| Formula | Case | Functional | Remark | Zn 2p3/2 binding energy (referenced to the vacuum level of the adsorbate-free surface, calibrated to one measured line) [eV] |
|---|---|---|---|---|
| ZnO(10-10) (wurtzite), fluorinated, 11.9 F per square nanometre | surface Zn atom (bonded to 2 F and O, and to F of the adsorbate; 1.2 Å below the adsorbate-free surface's top heavy atom; one of 2 alike) beside reacted ClF3 (split into ClF2 (on O and Zn) and F (on Zn)), θ = 0.75 nm⁻² | PBEsol ΔSCF on r²SCAN+rVV10 geometries | its lab check passed, but had no case like this; the surface is metastable, as it has a lower form; its calibration, in a metal, may not carry over; other products may be lower | 1028.35 |
| bare zinc-blende ZnS(110) | surface Zn atom (bonded to 2 S, and to O of the adsorbate; 0.4 Å below the adsorbate-free surface's top heavy atom; one of 2 alike) beside reacted O3 (split into 3 × O (on S and Zn)), θ = 0.82 nm⁻² | PBEsol ΔSCF on r²SCAN+rVV10 geometries | its lab check passed, but had no case like this; its calibration, in a metal, may not carry over; other products may be lower | 1027.26 |
| hydroxylated m-ZrO2(-111) with 2.3 terminal OH, 2.3 bridging OH and 2.3 H2O per nm² | Zn atom (in C2H5Zn; bonded to C, and to 3 O of the surface) of the adsorbed product of the step O-H* + ZnEt2 → O-ZnEt* + C2H6, θ = 0.75 nm⁻² | HSE06 ΔSCF on r²SCAN+rVV10 geometries | its lab check passed, but had no case like this; its calibration, in a metal, may not carry over; the product may have lower forms | 1026.19 |